Computed values

We ran DFT-LDA on a neutral missing Ti atom (site 1 of 2) in MoN5Ti4 (space group C2/m, No. 12) (30-atom host supercell) and found that its average DOS within approximately ±0.4 eV of the Fermi level is 0.348 states/eV per atom.